compound  space group  method  transverse speed of sound in a polycrystal [km/s]  elastic Debye temperature [K]
Al$_{2}$InP$_{2}$As  P3m1  LDA  3.262  384.1